Q: What does DFT-PBEsol give for pyrite FeS2 (space group Pa-3)?
A: The lowest zone-centre optic mode frequency (negative when imaginary) is 222.2 cm-1.

Q: What does optB88-vdW give for Cd3PAs (space group P-6m2)?
A: The theoretical band-gap energy is 0.00 eV.

Task: estimate the DFT (LDA) result for B2NP (space group R3m) (+1.6% biaxial strain in the (11-20) plane, other dimensions held) (remark: without LO-TO splitting).
Answer: highest optical phonon frequency at Γ 969 cm-1

Q: What does PET-OMAD-S (machine-learned potential) give for Ca6As2Cl3Br3 (space group P-4m2, tetragonal)?
A: The E_form is -1.96 eV/atom.

Task: estimate the rSCAN result for Hf5NbC3N3 (space group P3m1, trigonal) (biaxial ε_∥ = +1%, (0001) plane).
Answer: average DOS within approximately ±0.4 eV of the Fermi level 0.247 states/eV per atom

Task: estimate the DFT-PBEsol result for Pb2Si3C3Sn2 (space group R3m).
Answer: E_form 0.34 eV/atom

Task: estimate the DFT-PBE result for Li4MoFe3P4 (space group Amm2, orthorhombic) (-3% biaxial (100) strain at constant perpendicular cell length).
Answer: average DOS within approximately ±0.4 eV of the Fermi level 0.493 states/eV per atom, spin polarization around the Fermi energy -28.59 %, highest spin magnetic moment among all atomic sites 1.325 μB and mean in-plane normal stress in the tension-positive convention -6.167 GPa

Q: What does DFT-PBE give for HgSiO3 (space group C2/m, monoclinic)?
A: The E_form is -1.50 eV/atom.

Q: What does GLLB-SC give for trigonal LiNbO3?
A: The theoretical band-gap energy is 6.01 eV.
Experimentally, it has a band gap of 3.9 eV.

Task: estimate the PBE+U result for ordered TiTe0.25Se0.75 (space group P-6m2, hexagonal).
Answer: average volume per atom 18.9 Å^3/atom

Q: What does DFT-PBEsol give for cubic NbC?
A: The E_form is -0.64 eV/atom.
Experiment gives NbC (Fm-3m) a formation enthalpy of -33.2 kcal/mol (298 K).

Q: What does DFT-PBEsol give for MgZnGa4O8 (space group F-43m, cubic)?
A: The E_form is -2.07 eV/atom.